Formula, Case, Functional, Remark, Core-level Cd 3d binding-energy shift (relative to the perfect crystal) [eV]
CdTe, "vacancy–sodium defect pair (V_{Cd}–Na_{Cd}), charge -1, atom: Cd with 3 Te at 2.76 to 2.78 Å, 5.1 Å from the defect", HSE06 ΔSCF on r2SCAN geometries, "such values missed their lab check, which had only other elements", 0.39